{"compound": "tetragonal Cl2Cs2F2Pb", "space_group": "I4/mmm", "method": "GGA-PBEsol", "ΔE_f [eV per atom]": -2.16}
{"compound": "Ta4CuTe4Se4", "space_group": "F-43m", "system": "neutral Se-on-Te antisite, 52-atom cell", "method": "GGA-PBEsol", "near-Fermi-level density of states (DOS, window half-width ≈ 0.4 eV) [states/eV per atom]": 0.653}
{"compound": "rhombohedral BiSbSe6Sn2", "space_group": "R3", "method": "r2SCAN+D3(BJ)", "threshold energy for strong absorption (10 per micrometer) [eV]": 1.400, "reflectance at 589 nm [%]": 41.50, "optical constant n at 589 nm": 4.253, "extinction coefficient k at 589 nm": 1.218, "optical constant n at 193 nm": 1.421, "extinction coefficient k at 193 nm": 1.774}
{"compound": "hexagonal AuCuZr", "space_group": "P-6m2", "system": "(11-20)-oriented surface, film 13.4 angstroms in thickness", "method": "HISS", "remark": "doubtful: it includes the strain energy of another functional's geometry", "surface energy [J/m^2]": 1.98}
{"compound": "Co5Fe6Ni", "system": "film, in (10-10) orientation,, roughly 10 Å in thickness, a {211} face of the cubic parent, outermost iron substituted with platinum", "method": "HSE12s", "net magnetic moment μ [μB/atom]": 2.24}
{"compound": "orthorhombic Pt2Ta", "space_group": "Immm", "system": "(010)-oriented surface, film 9.8 angstroms in thickness", "method": "r2SCAN meta-GGA", "near-Fermi-level density of states (DOS, window half-width ≈ 0.2 eV) [states/eV per atom]": 0.725}
{"compound": "HgZnSe2", "space_group": "P-4m2", "system": "neutral Se vacancy, 32-atom cell, from the pure elements", "method": "r2SCAN meta-GGA", "formation energy [eV]": 1.80}
{"compound": "monoclinic Ag5Al7Y", "space_group": "C2", "system": "neutral aluminum vacancy (next to 4 Ag and 6 Al), vs. pure elements, 26 atoms/cell", "method": "HSE06 hybrid DFT", "remark": "doubtful: it includes the strain energy of another functional's geometry", "formation energy [eV]": 0.57}
{"compound": "cubic NTaTi3", "space_group": "Pm-3m", "system": "nitrogen-site carbon, 1-in-8 replacement", "method": "r2SCAN+SOC", "near-Fermi-level density of states (DOS, window half-width ≈ 0.4 eV) [states/eV per atom]": 0.619}
{"compound": "tetragonal Bi4Sc5Sn", "space_group": "I4/m", "system": "(110)-oriented surface, film 19.8 angstroms in thickness", "method": "GGA-PBEsol", "computed band gap E_g [eV]": 0.00}
{"compound": "LaYPt4Ni6", "space_group": "Immm", "method": "r2SCAN meta-GGA", "net magnetic moment μ [μB/atom]": 0.32}
{"compound": "rhombohedral CaO6TeZn2", "space_group": "R3", "system": "oxygen-site fluorine (site 1 of 2), 1-in-24 replacement", "method": "r2SCAN meta-GGA", "substitution energy [eV]": -0.40}
{"compound": "tetragonal Mg2NiPd", "space_group": "P4/mmm", "system": "nickel-site cobalt, 25% Co-doped", "method": "DFT-LDA", "near-Fermi-level density of states (DOS, window half-width ≈ 0.4 eV) [states/eV per atom]": 0.441, "M_tot per cell [μ_B]": 0.000, "largest on-site spin moment [μ_B]": 0.000}
{"compound": "orthorhombic GeHfNb3Si2V2", "space_group": "Amm2", "method": "r2SCAN meta-GGA", "computed band gap E_g [eV]": 0.00}
{"compound": "rhombohedral BiLa3O", "space_group": "R-3m", "system": "oxygen-site nitrogen, 1-in-9 replacement", "method": "MS0", "near-Fermi-level density of states (DOS, window half-width ≈ 0.4 eV) [states/eV per atom]": 1.009}
{"compound": "tetragonal GaPdY2", "space_group": "P4/mmm", "system": "gallium-site aluminum, 1-in-8 replacement", "method": "r2SCAN+SOC", "near-Fermi-level density of states (DOS, window half-width ≈ 0.4 eV) [states/eV per atom]": 0.543}